{"compound": "aluminum nitride", "space_group": "P6_3mc, no. 186", "system": "(10-10) cleavage through a layer of substitutional Bi on N sites, B4 structure, planar density of bismuth atoms 1.62/nm², equivalent to 1 in 4 primitive cells of the plane, zero net cell charge, atomic layers 1.79 Å apart at the cleavage plane, each half ending in Al and N", "method": "r²SCAN+rVV10 on r²SCAN geometries", "remark": "not checked against measurements; may depend on the slab's thickness", "change in relaxed cleavage energy per bismuth atom (energy of segregation from the crystal to the cleaved surface, negative means embrittlement) [eV]": -7.86, "relative change in relaxed W_sep vs. the pure crystal [%]": -38.9, "relaxed cleavage energy (sum over both faces) [J m-2]": 3.20}
{"compound": "Si(001)-(2×1):H at an in-plane strain of +3.0%", "system": "neutral N atom on Si's site, slab model with a 2.51 nm² lateral cell", "method": "r²SCAN+rVV10", "remark": "this method missed its lab check; includes a rearrangement of the surface", "ΔE(9→top), negative when favorable [eV]": -0.91, "ΔE_seg (L9 → L3, sub-dimer-row site), <0 favourable [eV]": -0.61, "segregation energy to the 4th atomic layer from the 9th, between the dimer rows (negative = energetically favored) [eV]": 0.23, "E_seg(9→4), site below a dimer row, negative = favourable [eV]": -0.30}
{"compound": "3C-silicon carbide", "space_group": "F-43m, no. 216", "system": "migration of the Pt interstitial, path: the lowest for long-range travel, charge +2", "method": "DFT-r2SCAN", "remark": "a rival form or path lies close; not checked against measurements", "migration volume (positive if pressure raises the barrier) [Å^3]": -4.4, "dE_m/dε for in-plane biaxial strain, (001) plane (ε > 0 in tension, min. over orientations) [meV/%]": -117, "strain derivative of the migration barrier for biaxial strain in the (001) plane (tensile positive), maximum over orientations [meV/%]": 335, "smallest signed change in migration barrier per unit tensile strain over all orientations, uniaxial stress along [110] [meV/%]": -120, "max. dE_m/dε over orientations (uniaxial stress ∥ [110], tensile ε > 0) [meV/%]": 305}
{"compound": "α-cristobalite SiO2(101) surface with 4.9 single silanol groups per nm²", "system": "loss peak (mostly the O-H stretch of hydrogen-bonded OH bonded to Si) in the infrared difference spectrum (after less before, reacting groups only, field normal to the surface, 20 cm-1 line width) of the step O-Hf(C5H5)(OH)2* + H2O → O-Hf(OH)3* + CpH (earlier: HfCp(NMe2)3 binds at O-H and loses NMe2 as HNMe2, then H2O replaces the grafted group's NMe2 with OH, releasing HNMe2 (twice)), computational cell 1.6 nm² in area", "method": "r²SCAN+rVV10", "remark": "not checked against measurements; the product may have lower forms", "IR int. loss (normalized per cell, height-matched single line) [km/mol]": 240}